Calculated properties

Calculations on Sc2TiO5 [Cmc21] with HSE06 yield a net magnetic moment of 0.00 μB per atom. With HSE06, we obtain for Tm2O2S (thulium oxysulfide) [P-3m1, no. 164] (remark: 4f moments left out) a net magnetic moment of 0.00 μB per atom. Calculations on Sn2AlNb5 [I4/mcm, no. 140] with r²SCAN yield a net magnetic moment of 0.00 μB per atom. With r²SCAN, we obtain for AlZn2CuS4 [I-4, no. 82] a net magnetic moment of 0.00 μB per atom. Calculations on Sc2SbS [Pnma, no. 62] with r²SCAN yield a net magnetic moment of 0.00 μB per atom. With HSE06+D3, we obtain for ZnInAsSe [R3m] a net magnetic moment of 0.00 μB per atom. Calculations on VTi4Ge3 [I4/mcm, no. 140] with r²SCAN yield a net magnetic moment of 0.00 μB per atom. Calculations on Au3Na8 [R-3m, no. 166] with r2SCAN+rVV10 yield a net magnetic moment of 0.00 μB per atom.